Calculated properties

- amorphous SiO2 with 4.1 OH per nm², reaction RuCpEt(CO)2 → Ru(C5H5)Et(CO)* + CO (RuCpEt(CO)2 = dicarbonyl(cyclopentadienyl)(ethyl)ruthenium), 1.45 nm² cell, gas at 10 Pa: transition-state theory on rev-vdW-DF2//r²SCAN+rVV10 (remark: this method missed its lab check on sticking probabilities; one patch of a glass that a learned potential made; the slab has a lower form; with estimated vibrations) log10 of the net turnover frequency in s⁻¹ at 150 °C, neglecting competing reactions -18.0, log10 of the net turnover frequency in s⁻¹ at 250 °C, neglecting competing reactions -14.7, log10 of the net turnover frequency in s⁻¹ at 350 °C, neglecting competing reactions -12.5, log10 of the net turnover frequency in s⁻¹ at 450 °C, neglecting competing reactions -10.9
- amorphous Si3N4 with 4.3 NH2 and 4.3 NH per nm², reaction [C6H4N3]* + HfCp(NMe2)3 → NMe2* + [C6H4N3]Hf(C5H5)(NMe2)2 (HfCp(NMe2)3 = (cyclopentadienyl)tris(dimethylamido)hafnium) at a full inhibitor layer of benzotriazole (bound by benzotriazole + NH2* → C6H4N3* + NH3; 3.4 per nm²), 1.16 nm² cell, gas at 10 Pa: transition-state theory on optB88-vdW//r²SCAN+rVV10 (remark: not checked against measurements; from a constrained structure, not a true saddle; its edge-sharing tetrahedra may be unusually reactive; one patch of a glass that a learned potential made; the final products' energy is unknown; the slab has a lower form; with estimated vibrations) log10 of the net turnover frequency in s⁻¹ at 150 °C, neglecting competing reactions -52.2, log10 of the net turnover frequency in s⁻¹ at 250 °C, neglecting competing reactions -43.1, log10 of the net turnover frequency in s⁻¹ at 350 °C, neglecting competing reactions -36.8
- bare Ru(0001), reaction [C2F3O2]* + Ru(EtCp)2 → EtCp* + [C2F3O2]Ru(EtCp)* (Ru(EtCp)2 = bis(ethylcyclopentadienyl)ruthenium) at a full inhibitor layer of CF3COOH (bound by CF3COOH → C2O2F3* + ½ H2; 6.3 per nm²), 1.57 nm² cell, gas at 10 Pa: transition-state theory on rev-vdW-DF2//r²SCAN+rVV10 (remark: not checked against measurements; a structure isn't fully relaxed; a surface atom is drawn up, over an unknown barrier; from a constrained structure, not a true saddle; its electronic state is in doubt; the final products' energy is unknown; with estimated vibrations) log10 of the net turnover frequency in s⁻¹ at 150 °C, neglecting competing reactions -109.9, log10 of the net turnover frequency in s⁻¹ at 250 °C, neglecting competing reactions -89.2, log10 of the net turnover frequency in s⁻¹ at 350 °C, neglecting competing reactions -75.1
- amorphous Al2O3 with 7.2 OH per nm², reaction [C5H9O2]* + MoCl5 → Cl* + [C5H9O2]MoCl4* at a full inhibitor layer of pivalic acid (bound by tBuCOOH + OH* → C5H9O2* + H2O; 3.6 per nm²), 1.11 nm² cell, gas at 10 Pa: transition-state theory on r²SCAN+rVV10 (remark: not checked against measurements; from a constrained structure, not a true saddle; one patch of a glass that a learned potential made; the final products' energy is unknown; the slab has a lower form; with estimated vibrations) log10 of the net turnover frequency in s⁻¹ at 250 °C, neglecting competing reactions -32.2, log10 of the net turnover frequency in s⁻¹ at 400 °C, neglecting competing reactions -25.6, log10 of the net turnover frequency in s⁻¹ at 550 °C, neglecting competing reactions -21.3
- amorphous HfO2 with 6.7 OH per 100 Å² of surface, reaction O-H* + BCl3 → O-BCl2* + HCl, in-plane cell area 1.19 nm², pressure of the gas 10 Pa: transition-state theory on optB88-vdW//r²SCAN+rVV10 (remark: r2SCAN+rVV10 missed its lab check on sticking probabilities; includes a surface proton's move; one patch of a glass that a learned potential made; the adsorbed product is no minimum; the products lie above the transition state; the saddle covers only an earlier part of the step; with estimated vibrations) log10 of the net turnover frequency in s⁻¹ at 150 °C, neglecting competing reactions 4.2, log10 of the net turnover frequency in s⁻¹ at 250 °C, neglecting competing reactions 4.3, log10 of the net turnover frequency in s⁻¹ at 350 °C, neglecting competing reactions 4.3, log10 of the net turnover frequency in s⁻¹ at 450 °C, neglecting competing reactions 4.3